DFT results

Compound & System & Functional & Remark & Electronic reaction energy [eV] & Reaction free energy with each gas at 1 bar (200 °C) [eV] & Reaction free energy with each gas at 1 bar (300 °C) [eV] & Reaction free energy with each gas at 1 bar (400 °C) [eV] \\
\hline
the reaction Ru(PF3)5(g) + 15 chd(g) → Ru(s) + 15 C6H6(g) + 5 PH3(g) + 15 HF(g) & chd: 1,3-cyclohexadiene & r2SCAN+rVV10//rev-vdW-DF2 & this method missed its lab check, putting depositions too far uphill & 8.57 & -5.90 & -8.50 & -11.12 \\
the reaction Ir(CH2CHCHCH2)Cp(g) + 9 (CH3)2NNH2(g) → Ir(s) + 9 CH3NCH2(g) + 9 HCN(g) + 29/2 H2(g) & - & optB88-vdW//rev-vdW-DF2 & this method missed its lab check, putting depositions too far uphill & 13.51 & -6.39 & -9.66 & -12.98 \\
reaction MoCp(CO)2(NO)(g) + 4 H2O(g) → Mo(s) + 7 CO(g) + 13/2 H2(g) + 1/2 N2(g) & - & rev-vdW-DF2 & this method missed its lab check, putting depositions too far uphill & 8.33 & 0.90 & -0.32 & -1.55 \\
the reaction 1/2 [RhCl(PF3)2]2(g) + 1/2 HCHO(g) → Rh(s) + 2 PF3(g) + 1/2 CO(g) + HCl(g) & - & r2SCAN+rVV10//rev-vdW-DF2 & this method missed its lab check, putting depositions too far uphill & 1.86 & -0.21 & -0.59 & -0.96 \\